Computed values

formula & system & theory & remark & result \\
\hline
gaseous TiCl(NH3) & name: amminechlorotitanium & CCSD(T)//ωB97X-D3(BJ) & not checked against measurements; a ground state's spin is unsure & vertical ionisation energy (VIE) 6.03 eV; adiabatic ionization energy 5.74 eV; electron affinity at the fixed neutral geometry 0.74 eV; adiabatic electron affinity (EA_a) 0.81 eV \\
gaseous SnH3(NH2) & name: amidotrihydridotin & CCSD(T)//ωB97X-D3(BJ) & not checked against measurements & vertical ionisation energy (VIE) 9.60 eV; adiabatic ionization energy 8.82 eV \\
gaseous Co(CO)(NO)(N2) & name: carbonyl(dinitrogen)(nitrosyl)cobalt & ωB97M-V//ωB97X-D3(BJ) & spin-contaminated; not a one-electron transition, so may not be a spectrum's first strong band & vertical ionisation energy (VIE) 7.46 eV \\
gaseous Co(CO) & name: carbonylcobalt & CCSD(T)//ωB97X-D3(BJ) & - & vertical ionisation energy (VIE) 7.10 eV; adiabatic ionization energy 6.94 eV \\
gaseous SiF3 & name: silicon trifluoride & B2GP-PLYP-D3(BJ)//ωB97X-D3(BJ) & not checked against measurements & vertical ionisation energy (VIE) 10.69 eV; electron affinity at the fixed neutral geometry 1.56 eV; anion VDE 3.11 eV \\
gaseous CH4 & name: methane & PBE0-D3(BJ)//ωB97X-D3(BJ) & - & vertical ionisation energy (VIE) 14.07 eV; adiabatic ionization energy 12.38 eV \\
gaseous TaF5(SMe2) & name: (dimethyl sulfide)pentafluorotantalum & PBE0-D3(BJ)//ωB97X-D3(BJ) & not checked against measurements & vertical ionisation energy (VIE) 10.45 eV; adiabatic ionization energy (AIE) with the cation as a loose complex of fragments 9.07 eV; adiabatic electron affinity (EA_a) 0.65 eV; anion VDE 1.42 eV \\
gaseous ZrCp(NMe2)2 & name: (cyclopentadienyl)bis(dimethylamido)zirconium & B2GP-PLYP-D3(BJ)//ωB97X-D3(BJ) & not checked against measurements & vertical ionisation energy (VIE) 5.29 eV; adiabatic ionization energy 5.14 eV \\